Ga₃In₃Sb₅As (space group Cm, monoclinic) | DFT (PBEsol) | average bond length from Sb to its 4 closest atoms 2.730 Å | average bond length from As to its 4 closest atoms 2.589 Å
Fe₂SbAsS₂ (space group P2₁, monoclinic) | DFT (PBEsol) | average bond length from Sb to its 4 closest atoms 2.491 Å | average bond length from As to its 4 closest atoms 2.449 Å
Al₂In₆Sb₅As₃ (space group C2, monoclinic) | DFT (PBE) | average bond length from Sb to its 4 closest atoms 2.810 Å | average bond length from As to its 4 closest atoms 2.667 Å
GaIn₃Sb₂P₂ (space group Cmm2, orthorhombic) | DFT (PBEsol) | average bond length from Sb to its 4 closest atoms 2.734 Å
Ga5N2SbAs2 (space group P1) | DFT (PBEsol) | average bond length from Sb to its 4 closest atoms 2.580 Å
AlGa₂InSb₄ (space group Cm, monoclinic) | DFT (PBE) | average bond length from Sb to its 4 closest atoms 2.740 Å